First-principles data

At the HSE06 with independent particles level, elpasolite K2NaScF6 shows a V_d (HSE06 bands) of 96.7, an electronic contribution to the relative permittivity from HSE06 bands at the independent-particle level of 1.99 and an absorption coefficient α at λ = 193 nm from the HSE06 band structure of 0 per μm.
According to DFT (r2SCAN), HfZr4C5 (space group R-3m) has a modulus of rigidity of 176 GPa and an E of 422 GPa.
At the hybrid DFT (HSE06) level, O4 Se1 Si1 Sm2 (space group No. 57) (remark: 4f levels left out) shows a calculated direct band gap of 3.69 eV.
According to DFT (r2SCAN), the (010) surface of K2MnCr2S6 (space group Cm) has a surface energy γ of 0.63 J/m^2.
According to strained cells' stresses (r2SCAN), Al2 Cu2 Se1 Te3 (space group No. 5) has a longitudinal modulus C_L as entered in AMSET of 97 GPa.
According to r2SCAN+rVV10, Al1 Na1 Te2 (space group No. 140) has a volumetric mass density of 4.42 g/cc, a decomposition energy (negative if stable) of -5 meV atom⁻¹ and a cohesive energy per atom of 3.28 eV atom⁻¹.
According to DFT (r2SCAN), the (111) fluorite CaF2 surface has an ionization potential (IP) of 8.50 eV. In experiments on CaF2 (Fm-3m), the ionisation energy is 11.96 eV (printed as work function, counted from valence band top).
According to DFT (r2SCAN), O1 Se1 Zr1 (space group No. 198) has a lattice thermal conductivity along the a axis at 300 K from the Boltzmann transport equation with r2SCAN of 8.10 W/m·K, a κ_lat,b (300 K, BTE, r2SCAN) of 8.10 W/m·K, a phonon thermal conductivity along the c axis at 300 K from r2SCAN Boltzmann transport calculations of 8.10 W/m·K, a κ-weighted median phonon MFP (r2SCAN, BTE, 300 K) of 49.2 nm, an average LTC at 300 K excluding isotope scattering, from r2SCAN Boltzmann transport calculations of 8.38 W/m·K and a fractional four-phonon contribution to the inverse lifetime of heat-carrying phonons at 300 K from Boltzmann transport theory at the r2SCAN level of 2.6 %.
According to r2SCAN+rVV10, the (100) H2 I3 O9 Rb1 surface (space group No. 1) has a surface energy γ of 0.34 J/m^2.
According to DFT (r2SCAN), Cl6 K4 Mn1 (space group No. 167) has a κ-weighted median phonon MFP (r2SCAN, BTE, 300 K) of 6.1 nm and a fractional four-phonon contribution to the inverse lifetime of heat-carrying phonons at 300 K from Boltzmann transport theory at the r2SCAN level of 14.0 %.
According to DFT (r2SCAN), Mg1 Sc1 Tl1 (space group No. 194) has a net magnetic moment μ of 0.00 μB/atom.
According to hybrid DFT (HSE06), Al1 In1 Sb2 (space group No. 115) has a net magnetic moment μ of 0.00 μB/atom.
According to DFT (r2SCAN), the (001) Al1 Ga1 O4 Zn1 surface (space group No. 74) has a surface energy γ of 1.44 J/m^2.
At the r2SCAN, from the Fermi surface level, Cs4BaI5 (space group R-3m) shows a directionally averaged Drude plasma energy of 1.54 eV.
At the DFT (r2SCAN) level, the (01-15) In4 Li3 Sc1 surface (space group No. 166) shows a surface energy γ of 0.81 J/m^2.
According to DFT (r2SCAN), Ca1 O7 Ti2 Zr1 (space group No. 2) has a high-frequency dielectric constant ε_∞ (r2SCAN) of 5.20.
According to linear response in r2SCAN, In1 S1 Sc2 (space group No. 166) has an electron-phonon coupling strength from r²SCAN with any correction for spin-orbit interaction of 0.31.
According to DFT (r2SCAN), the (11-22) Fe3 Sc1 Si2 surface (space group No. 191) has a surface energy γ of 2.39 J/m^2.
At the r2SCAN+U level, Al1 Co1 Mg30 O32 (space group No. 123) shows a volumetric mass density of 3.71 g/cc and a decomposition energy (negative if stable) of 27 meV atom⁻¹.
At the DFT (r2SCAN) level, Hf2CN (space group R-3m) shows a modulus of rigidity of 199 GPa and an E of 477 GPa.
According to DFT (r2SCAN), Cu6SnGe (space group Pmm2) has a color coordinate difference a* − b* of 1.5.
At the hybrid DFT (HSE06) level, Ag1 Ge1 In1 Se4 (space group No. 82) shows a calculated direct band gap of 1.91 eV, a volumetric mass density of 5.38 g/cc and a decomposition energy (negative if stable) of 5 meV atom⁻¹.
According to DFT (r2SCAN), BeSiP2 (space group I-42d) has an optical dielectric constant of 8.68, a lowest zone-center optical phonon frequency of 198 cm-1 and a highest Γ-point phonon frequency including LO–TO splitting of 617 cm-1.
At the r2SCAN+rVV10 level, the (102) surface of In4SnSe8 (space group P-4) (remark: may be polar) shows a surface energy γ of 0.59 J/m^2.